formula & symmetry & case & functional & result \\
\hline
trigonal Ag1 Na13 Ni2 O9 & P3, #143 & - & PBE+U & cell length a 6.658 Å; unit cell dimension c 9.440 Å \\
monoclinic N6 Ti5 Zr1 & C2/m, #12 & (001)-plane biaxial strain: -2% & DFT (PBE) & cell length a 15.52 Å; unit cell dimension b 2.990 Å; unit cell dimension c 5.342 Å; density 5.884 g cm⁻³; ⟨dNN⟩ 2.100 Å; shortest N–X distance (X in the first shell) 2.075 Å \\